r2SCAN on HSE06 geometries run on ordered Hf0.5Zr0.5O2 (Pc), W_Hf–Y_Hf center, polar orthorhombic phase, Hf and Zr in alternate (001) planes, charge -1, spin 1, about C1 symmetry, nucleus: Zr with 7 O at 2.04 to 2.31 Å, 3.43 Å from the atom with the most spin (remark: not checked against measurements) finished: CQ(⁹¹Zr) = -19.1 MHz
rev-vdW-DF2 run on GaAs(100)-(2×2), ending in As-S pairs, band of the As-S stretch of S bonded to As and two Ga (one mode per cell), 1.3 nm² cell finished: wave number (harmonic) = 289 cm⁻¹
rev-vdW-DF2 run on surface step NH3* + O* → NH2* + OH* on ZrSi2(021) (Si termination, cell setting c < a < b) finished: stretched N-H bond length in the TS geometry (bond breaking) = 1.36 Å, H–O distance in the transition state, forming bond = 1.22 Å, imaginary frequency of the transition state (magnitude, rigid slab) = 1027 cm⁻¹, net QTAIM charge on the adsorbate in the transition state = -1.50 e, ZPE difference between transition state and initial state = -0.13 eV
RPBE//rev-vdW-DF2 run on surface reaction (CH3)2NNH2_ads → CH3N(CH2)NH2_ads + H_ads on Ru(0001) with 5.9 × 10¹⁴ cm⁻² of preadsorbed CH3, 1.02 nm² cell (remark: any barrier to entering the layer is left out) finished: energy of the activated complex relative to the reactant in the gas phase = 1.19 eV
ωB97M-V/SMD//B3LYP-D4 with no outer waters run on aqueous [WO2(C2H3O2)(OH)(H2O)2], distorted octahedral, singlet, ligand bound by 1 carboxyl O; ligand, in any protonation state: acetate finished: ligand carboxyl O–W Wiberg bond order = 0.53, W–oxo Wiberg bond index = 1.69, WBI(W–OH) = 0.82, WBI_min(W–OH2) = 0.21, greatest W–Ow Wiberg index among the water ligands = 0.25
BEEF-vdW on rev-vdW-DF2 geometries run on unpassivated (010) face of β-Ga2O3, ordered monolayer of the carboxylic acid C5H10O2 (R-COOH → RCOO* + H*, R = butyl, H* on a surface anion) (remark: not checked against measurements; the uncoated surface has a lower, rebuilt form; a small difference, which magnifies errors) finished: incremental reaction energy per added molecule (1.46 → 2.91 nm⁻², negative if exothermic) = -2.0 eV, incremental reaction energy per added molecule (2.91 → 4.37 nm⁻², negative if exothermic) = -1.7 eV
HSE06 on r2SCAN geometries run on amorphous In-Ga oxide (In:Ga = 1:2), O atom (bonded to 1 In and 2 Ga at 1.86 to 2.19 Å), defect-free, quenched sample 5 (remark: such values missed their lab check; a learned potential made the glass) finished: ¹⁷O quadrupole coupling constant (C_Q) = 6.38 MHz
ωB97X-D3(BJ) run on protolytic elimination of HF from In(CH3O)2F + CH3OH to form In(CH3O)3 in the gas phase finished: ΔrS(298 K, 1 bar) = -21.2 J/(mol K), change in zero-point energy on reaction = -7.1 kJ/mol
transition-state theory on r2SCAN+rVV10 run on single Ta atom adsorbed on Cu(111) at a biaxial strain of −1.5% (remark: not checked against measurements; only a scale, as the barrier is under 3 kT) finished: Γ_hop per path in the easiest direction at 25 °C = 4.8e+11 s⁻¹, Γ_hop per path in the easiest direction at 100 °C = 6.2e+11 s⁻¹, Γ_hop per path in the easiest direction at 250 °C = 8.1e+11 s⁻¹, Γ_hop per path in the easiest direction at 400 °C = 9.4e+11 s⁻¹
PBEsol on HSE06 geometries run on monoclinic zirconia (P2_1/c), Hf_Zr–O_i center, charge -1, spin 1/2, about C1 symmetry, nucleus: O with 3 Zr at 2.05 to 2.16 Å, 2.51 Å from the atom with the most spin (remark: this charge is never the stable one) finished: isotropic part of the ¹⁷O hyperfine tensor = -6.73 MHz, ¹⁷O dipolar hyperfine coupling T (A∥ = a_iso + 2T) = -7.46 MHz, net unpaired spin inside the atomic Voronoi polyhedron = 0.046 electrons
DFT-r2SCAN run on V2N (P-31m), dissolved Zn, rich limits set by the pure elements or spontaneous vacancies, ignoring other compounds (remark: not checked against measurements) finished: activation energy for interstitial diffusion at equilibrium under V-rich conditions, referenced to the most stable site = 3.99 eV, activation energy for interstitial diffusion at equilibrium under N-rich conditions, referenced to the most stable site = 5.63 eV
r2SCAN molecular dynamics run on Si0.5Ge0.5(100)-(2×1):H surface (initially one H per dimer atom) with HF added at a coverage of 2.4 nm⁻², recoil ejection of F from the surface, kick along the outward normal to the F atom, which has 1 F-Si bond to the surface and is outermost, 1.22 nm² cell at 0 K (remark: not checked against measurements; may be off, as the trajectory didn't conserve energy well) finished: estimated asymptotic outward kinetic energy of F3Si for an initial recoil energy of 5.374 eV = 0.02 eV
HSE06 on r2SCAN geometries run on In-Ga-O in the amorphous phase (In:Ga at. ratio 2:1), Ga atom (bonded to 4 O; to 5 O without the defect; 2.30 Å from the defect) at an O vacancy holding one H (charge +1; as H on metal; the missing O was bonded to 2 In and 2 Ga; nearest metals Ga at 1.8 Å, In at 2.2 Å, Ga at 2.3 Å, In at 2.4 Å and Ga at 3.4 Å) (remark: such values missed their lab check; a learned potential made the glass; the structure isn't a minimum in HSE06) finished: ⁷¹Ga quadrupole coupling C_Q (eQV_zz/h) = 38.1 MHz
r2SCAN+rVV10 on rev-vdW-DF2 geometries run on bare θ-TaN(0001), ending in Ta, ordered monolayer of the amine C6H7N (R-NH2 → RNH2*, R = phenyl), 3.36 molecules per nm², 1 per cell (remark: this kind of calculation missed its lab check; such changes were mostly too negative; a ring has leant over, and binds through its carbons) finished: ΔΦ = -2.84 eV
DLPNO-CCSD(T)/CBS//B3LYP-D4 plus ωB97M-V/SMD solvation run on the aqueous cleavage of the Si-N bond of Si(NH2)2(OH)-NH2 (a cluster model of silicon nitride) by H2F3⁻, 3 further explicit waters, etchant at 1 mol/L, an alternative to the lowest path found, associative path (remark: this method missed its lab check; ωB97M-V's Si-N barriers are far below those from measured etch rates) finished: effective activation Gibbs energy at 25 °C (maximum rise above the lowest preceding minimum, reactants included) = 35.5 kJ/mol
DFT-HSE06 run on h-BN (P63/mmc), B on N's site next to B on N's site, at the measured lattice, charge +1, spin 1/2, about Cs symmetry, nucleus: B with 1 N at 1.33 Å and 2 B at 1.56 to 1.57 Å, 1.56 Å from the atom with the most spin (remark: in a test radical the isotropic part was over 25% off the all-electron value) finished: isotropic component of the boron-11 hyperfine interaction = -8.56 MHz, A_dip(¹¹B) (A∥ = A_iso + 2A_dip) = 6.13 MHz
RPBE//rev-vdW-DF2 run on CH3CHCH2 adsorbate on D0₂₃-type ZrAl3(110), Al termination (remark: the same calculation in rev-vdW-DF2 missed its lab check) finished: Ead (negative = bound) = -0.33 eV, ΔE_form (ref. CH4(g) and H2(g)) = 2.70 eV
r2SCAN+rVV10 run on fluorinated α-Al2O3(0001) with 10.2 F/nm², ligand transfer F* + B(CH3)3 → CH3* + BF(CH3)2, which hands CH3 to a top Al atom (originally bonded to 2 O and 2 F), 1.37 nm² cell (remark: not checked against measurements; the starting site has a lower form) finished: reactant adsorption energy before reaction (negative means binding) = -0.40 eV, ΔEr from isolated reactants to desorbed products = 0.10 eV, reaction energy from the separated reactants to the adsorbed products, before desorption = -0.23 eV, energy change on desorption of the gaseous product = 0.32 eV
rev-vdW-DF2 run on AbA/BcB/CaC/AbA/CaC/BcB-stacked 6-layer WSe2, sites lettered from the bottom, anions in capitals (remark: not checked against measurements) finished: lattice constant (fixed at the monolayer value) = 3.299 Å, Δφ (electrostatic potential in vacuum, above minus below) = -53.4 mV, vertical 2D polarization (up is positive) = -0.473 pC/m
r2SCAN+rVV10 run on hydroxylated monoclinic HfO2 (-111) with terminal and bridging OH densities of 2.3 and 2.3 nm⁻² respectively, reaction OH* + EtOH → OEt* + H2O (surface group's replacement), 1.31 nm² cell (remark: the saddle covers only part of the step) finished: TS bond length of the new H-O bond = 0.97 Å, TS bond length of the new Hf-O bond = 2.88 Å, saddle-point distance R(O···H) of the bond broken in the reaction = 2.11 Å, saddle-point distance R(Hf···O) of the bond broken in the reaction = 2.22 Å
DFT-r2SCAN run on a-InGaZnO (In:Ga:Zn = 1:1:4), O atom (bonded to 1 In, 1 Ga and 2 Zn; 3.65 Å from the defect) at an O vacancy holding two H (charge +2; as one H on metal and a hydroxyl; the missing O was bonded to 2 In and 2 Zn; nearest metals In at 1.9 Å, Zn at 2.1 Å, Zn at 2.2 Å, Ga at 3.1 Å and In at 3.2 Å) (remark: such values missed their lab check; a learned potential made the glass) finished: ¹⁷O quadrupole coupling constant (C_Q) = 2.08 MHz, EFG tensor asymmetry = 0.75
ωB97X-D3(BJ) run on pre-reaction complex of the gas-phase protolysis TiBr4 + CH3C(O)OH → Ti(CH3C(O)O)Br3 + HBr, singlet finished: Ti-Br internuclear distance for the bond broken in going from reactants to products = 2.41 Å, Mayer bond order of the Ti–Br bond broken in the reaction = 0.96, H-O internuclear distance for the bond broken in going from reactants to products = 0.99 Å, Mayer bond order of the H–O bond broken in the reaction = 0.89, Ti–O distance (bond formed in the reaction) = 2.14 Å, Mayer bond order (MBO) of the Ti–O bond created during the reaction = 0.32
DD-r2SCAN run on sinoite (disilicon dinitride oxide), Ni_Si, net spin 5 μB at charge +1 and 4 μB at charge 0 (remark: the spin is unsure; such values missed their lab check) finished: Eem for electron capture at q = +1 (vertical, if radiative) = 5.64 eV, vertical optical transition energy for electron ionization at q = 0 = 7.65 eV, Eem for hole capture at q = 0 (vertical, if radiative) = 0.39 eV, vertical photoionization energy for hole emission from charge state +1 = 2.40 eV
HISS run on interstitial H near the SiO2/GaN(1-100) interface, 0.1 Å into the amorphous SiO2 from interface 1, bonded to 1 O at charge +1, bonded to 1 Si at charge -1 (remark: one site in one model; a metastable level in HSE06; the H stays a proton, with its electrons on the stack's own atoms; the same calculation in HSE06 missed its lab check) finished: (0/-1) charge transition level above the VBM of GaN = 2.81 eV
DFT-r2SCAN run on ZrO2, tetragonal, S.G. P42/nmc, cation sites 9.38% La and 9.38% V, stress-free, one quasi-random Zr26La3V3O64 cell (remark: the same calculation in r2SCAN+rVV10 missed its lab check; the tetragonal cell is distorted, and is tetragonal only on average) finished: tr(ε^S)/3 (static, relative) = 36.0, minimum principal value of the static relative permittivity tensor at fixed strain = 25.6, intermediate principal value of the clamped static dielectric tensor = 37.3, ε_max^S (static, largest principal value) = 45.3
r2SCAN on r2SCAN+rVV10 geometries run on clean Pd(111), surface Pd atom (bonded to 9 Pd, and to N of the adsorbate; 0.1 Å above the adsorbate-free surface's top heavy atom) beside reacted SiH(NMe2)3 (split into C6H18N3Si (on Pd) and H (on Pd)), coverage 0.95 per nm² (remark: other products may be lower) finished: initial-state Bader charge of Pd (no core hole) = 0.08 e, Pd Bader charge (core-hole state, incl. hole charge) = 0.24 e
r2SCAN ΔSCF on r2SCAN+rVV10 geometries run on hydroxylated (0001) slab of hexagonal La2O3 (OH coverage: 10.0 nm⁻²), surface O atom (bonded to H and 3 La; donating an H bond to F; 0.2 Å below the adsorbate-free surface's top heavy atom) beside reacted ClF3 (split into ClF2 (on La) and F (on La)), coverage 0.83 per nm² (remark: its lab check passed, but had no case like this; one of several forms of this termination; the surface is metastable, as it has a lower form; other products may be lower; a little less sure, as it converged slowly) finished: O 1s BE (vs. E_vac of the adsorbate-free surface, one-point calibration to experiment) = 533.86 eV
r2SCAN+rVV10 run on Al adatom at a close-packed Nb(110) step (remark: this method missed its lab check on barriers; the slab's magnetism may be an artefact) finished: activation energy for adatom hopping along the foot of the step = 0.414 eV
DFT-HSE06 run on cubic scandium oxide, Au_i, with the pure elements as reservoirs (remark: a lower state may be missing; not checked against measurements) finished: formation energy (EF = Eg/2) = 5.83 eV, most stable charge state with the Fermi level at midgap = 1 e, energy of formation for net charge +4 with the electron chemical potential at the VBM = -0.20 eV, energy of formation for net charge +3 with the electron chemical potential at the VBM = 0.32 eV, energy of formation for net charge +2 with the electron chemical potential at the VBM = 1.45 eV, energy of formation for net charge +1 with the electron chemical potential at the VBM = 2.97 eV
DFT-r2SCAN run on wurtzite aluminum nitride (P6_3mc), S_N–V_N center, charge -2 (remark: such values missed their lab check) finished: ΔEB(N 1s) w.r.t. perfect bulk (initial-state approx., 1 atom, 4.5 Å from defect center) = -0.63 eV
HSE06 on r2SCAN geometries run on amorphous In-Ga-Zn oxide (In:Ga:Zn = 3:2:1), Ga atom (bonded to 4 O; 3.25 Å from the defect) at an O vacancy holding one H (charge -1; as H on metal; the missing O was bonded to 2 In and 1 Ga; nearest metals In at 1.9 Å, In at 2.1 Å, Ga at 2.4 Å, Ga at 3.3 Å and Ga at 3.4 Å) (remark: such values missed their lab check; a learned potential made the glass; it may ionize in a larger cell; metals trap two of the electrons, and in HSE06 such forms are almost never as stable as charge +1) finished: ⁷¹Ga quadrupole coupling C_Q (eQV_zz/h) = -20.7 MHz
optB88-vdW//rev-vdW-DF2 run on the reaction Ir(CH2CHCH2)(CO)3* → Ir(CH2CHCH2)(CO)2* + CO* on Ir(211) precovered with 2.2 CH2CHCH2 per nm², 1.82 nm² cell (remark: the same calculation in rev-vdW-DF2 missed its lab check on clean surfaces' barriers) finished: energy of the activated complex relative to the reactant in the gas phase = -3.06 eV